{"formula": "amorphous GeS2 network", "case": "one Kr atom, at rest in the deepest energy well of a single cell, centered 3.81 Å from the closest atom of the undisturbed matrix, with a closest contact of 3.82 Å between Kr and S", "xc": "r2SCAN+rVV10", "remark": "a learned potential made the glass", "Bader charge of Kr [e]": -0.01, "largest displacement of an atom of the glass [Å]": 0.04, "strain energy of the glass [eV]": 0.00}
{"formula": "amorphous HfAl2O5 network", "case": "one Kr atom, at rest in the deepest energy well of a single cell, centered 2.09 Å from the closest atom of the undisturbed matrix, with a closest contact of 2.62 Å between Kr and O", "xc": "r2SCAN+rVV10", "remark": "a learned potential made the glass; bonds of the glass change", "Bader charge of Kr [e]": -0.01, "largest displacement of an atom of the glass [Å]": 0.75, "strain energy of the glass [eV]": 0.86}
{"formula": "amorphous GeSe2 network", "case": "one Kr atom, single-cell bottleneck, center-to-nearest-atom distance 2.55 Å in the pristine glass, closest approach 3.06 Å between Kr and Se, evaluated at the transition state", "xc": "r2SCAN+rVV10", "remark": "a learned potential made the glass", "Bader charge of Kr [e]": -0.02, "largest displacement of an atom of the glass [Å]": 0.94, "strain energy of the glass [eV]": 0.67}